DFT results

When the removal of one surface atom as MoO2F2(g) on half-monolayer (2×1)-O structure on Mo(110), with O in threefold-coordinated hollows, after adsorbing F at an areal density of 14.3 × 10¹⁴ cm⁻² (surface unit cell of 1.12 nm²) is calculated with RPBE//r²SCAN+rVV10 (remark: not checked against measurements; a rebuilt layer, which a real surface needn't reach; an upper bound), the removal energy of the most easily removed site found, with surface species providing any ligands is 1.33 eV. When the gas-phase reaction SnH3(nPr) → SnH2 + C3H8 is calculated with CCSD(T)//PBE0-D3(BJ) (remark: not checked against measurements), the ΔH‡ (298 K), one step is 213.8 kJ/mol. When diffusion of the Ir self-interstitial in bulk IrAl is calculated with r2SCAN (remark: this method missed its lab check), the migration activation energy is 0.65 eV. We ran r²SCAN+rVV10 on HfCp2Cl2 adsorbed on bare β-Mo2N(001) (molecularly adsorbed at 0.69 per nm²) (remark: the surface is metastable, as it has a lower form; at best metastable, as a reacted form is lower in r2SCAN+rVV10) and found that its surface deformation energy is 0.40 eV, its E_def(adsorbate) is 2.97 eV, its E_int between the deformed adsorbate and surface is -5.48 eV and its adsorption energy contribution from nonlocal vdW correlation is -1.13 eV.